First-principles data

vdW-DF run on zincblende silicon carbide, (110) slab, 18.6 Å layer with hydrogen surface passivation (remark: doubtful: it includes the strain energy of another functional's geometry) finished: excess energy per unit surface area vs. the bulk and free H2 molecules = -0.051 J/m2
LDA run on 2H-Si0.5Ge0.5, (11-20) slab, 3.9 Å layer with hydrogen surface passivation (remark: doubtful: it includes the strain energy of another functional's geometry) finished: excess energy per unit surface area vs. the bulk and free H2 molecules = 0.092 J/m2
LAK run on silicon, (111) slab, 15.7 Å layer with hydrogen surface passivation (remark: doubtful: it includes the strain energy of another functional's geometry) finished: excess energy per unit surface area vs. the bulk and free H2 molecules = 0.040 J/m2
MACE-MPA-0 (machine-learned potential) run on 4H-germanium (P6_3/mmc, No. 194), (0001) slab, 6.7 Å layer with hydrogen surface passivation finished: excess energy per unit surface area vs. the bulk and free H2 molecules = 0.300 J/m2